Computed values

- Hf at the Cu Σ3 (112)[11̄0] symmetric tilt GB (fcc), substituting for Cu 3.2 Å from the boundary plane, one solute atom per 0.63 nm²: r²SCAN (remark: this method missed its lab check) segregation energy ΔE_seg from a bulk Cu substitutional site (negative if bound) -0.39 eV